Simulation summary

1. bare (110)-oriented tantalum surface, surface Ta atom (bonded to H and 10 Ta, and to N of the adsorbate; 0.1 Å above the adsorbate-free surface's top heavy atom) beside the adsorbed product of the step N2H4 → NHNH2* + H* (N2H4 dissociates at a bond to H), adsorption density 0.81 nm⁻²: PBEsol ΔSCF on r²SCAN+rVV10 geometries (remark: the product may have lower forms) core-level Ta 4f7/2 binding energy (from the Fermi level, calibrated to one measured line) 22.08 eV, core-level Ta 4f7/2 binding-energy shift (relative to the substrate's own line) 0.52 eV